First-principles data

We ran PBE0 on Hf3TiO8 [Immm] and found that its atomic volume is 12.0 Å³ per atom.
When ZrTiSb2 [P2_1] is calculated with PET-OMat-S (machine-learned potential), the atomic volume is 21.5 Å³ per atom.
We ran r²SCAN on CsRbH2Br4 [I422] and found that its atomic volume is 33.0 Å³ per atom.
We ran r²SCAN+D3(BJ) on InGaSSe [Cm] and found that its atomic volume is 24.1 Å³ per atom.